Calculated properties

compound  space group  case  method  remark  result
zinc blende ZnO  -  (110) surface, 4.9 Å film  rigid-ion Morse (force field)  -  specific surface energy 1.29 J/m2
MoS2Se2W  P3m1, no. 156  Se_{W}^{0} center (next to 6 S), 36-atom cell  PBE+D3(BJ)  doubtful  net spin magnetisation per cell 0.172 Bohr magnetons; maximum atom-resolved spin moment 0.046 Bohr magnetons
Co2FeNi5  Pm, no. 6  -  DFT-PBEsol  -  cell parameter a 4.914 angstrom; lattice parameter b 2.444 angstrom; cell parameter along the c axis 6.969 angstrom; calculated density 9.268 g/cm³; mean nearest-neighbour distance 2.440 angstrom; β (conventional cell) 90.03 °
Al3Ni2Ti  P-3m1, no. 164  (10-10) surface, 9.7 Å film  DFT-PBEsol  doubtful: it includes the strain energy of another functional's geometry  specific surface energy 1.50 J/m2
quartz-type germanium dioxide  -  (0001) surface, 15.2 Å film  DFT-PBEsol  -  specific surface energy 0.60 J/m2
beta-silicon nitride  -  V_{Si}^{0} center, 28-atom cell  BLYP  -  net spin magnetisation per cell 4 Bohr magnetons; maximum atom-resolved spin moment 0.627 Bohr magnetons
zirconium nitride  P6_3/mmc, no. 194  (10-10) surface, 5.5 Å film  DFT-r2SCAN  doubtful  DOS within ~0.2 eV of EF 0.345 states/eV per atom
NbNiO4  P2/c, no. 13  (001) surface, 9.9 Å film  DFT-PBEsol  -  maximum atom-resolved spin moment 0.711 Bohr magnetons